Simulation summary

Compound, System, Method, Remark, Preferred charge state in the p-type limit (Fermi level at the GaN VBM) [e], Stable charge state at the CBM of GaN [e]
interstitial H near the interface of Si3N4 on the polar faces of GaN, "4.9 Å into the GaN from interface 2, the N face, (000-1), of GaN against Si3N4, bonded to 1 N at charge +1, bonded to 3 Ga at charge -1", TASK, one site in one model; shallow levels aren't counted, 1, -1